First-principles data

| Formula | Space group | System | Method | Remark | Density of states within about 0.4 eV of the Fermi level [states/eV per atom] | Net spin moment of the cell [μB] |
|---|---|---|---|---|---|---|
| Zr4V3N7 | R3m | substitutional S impurity at the N site (site 7 of 7), 4.76% S-doped | r²SCAN | doubtful: the cells may be in different spin or electronic states, so their differences needn't come from the stated change | 0.433 | 9.156 |